compound, system, method, remark, result
EtSH adsorbed on α-cristobalite SiO2(101) with 4.9 F per nm², "non-dissociative adsorption, θ = 0.61 nm⁻²", ωB97M-V//r2SCAN+rVV10, not checked against measurements, "adsorption energy, defined as E(adsorbate/surface) − E(surface) − E(free adsorbate) -0.39 eV"
am-InGaZnO4, "Zn atom (bonded to 4 O and 1 H; to 4 O without the defect; 2.02 Å from the defect) at interstitial H (charge -1; as H on metal; nearest metals In at 1.8 Å, Zn at 2.0 Å, In at 2.2 Å, In at 2.7 Å and Zn at 2.8 Å)", HSE06 on r2SCAN geometries, such values missed their lab check; a learned potential made the glass; usually not the lowest form at this charge, ⁶⁷Zn quadrupolar coupling constant C_Q 24.4 MHz
3-atom Sb cluster on CH3-covered Si(111) with full coverage of one CH3 on each top-layer Si atom, most stable isomer lying flat on the surface, r2SCAN+rVV10, may include a change of the surface itself, "shortest Sb-Sb bond length in the cluster 2.70 angstrom; d_min to surface H 3.21 angstrom; overall charge state of the cluster from Bader charge analysis 0.03 e; Hirshfeld-partitioned net spin moment on the supported cluster 0.9 μ_B; cluster–support adhesion energy, E_adh (gas-phase cluster fixed in the adsorbed geometry as reference, positive for binding) 0.39 eV"
V_O near the a-HfO2/a-In3GaZn2O8 interface, "3.9 Å deep in amorphous In3GaZn2O8 measured from interface 2, site bonded to 4 In atoms, Fermi level at its own VBM, O2 molecules as reservoir", r²SCAN, one site in one model; not checked against measurements, E_form(q = +1) 3.48 eV; E_form(q = 0) 3.98 eV